First-principles data

| Formula | Space group | System | Method | Remark | Result |
|---|---|---|---|---|---|
| (001) MgRh2Si surface | Cmcm, No. 63 | 14.0 Å thick film | HSE06 | - | work function φ 3.9 eV |
| MgMoO6Sc2 | R3, No. 146 | neutral molybdenum vacancy, 40-atom supercell, referenced to the pure elements | TM | doubtful: it includes the strain energy of another functional's geometry | ΔEf 1.3 eV |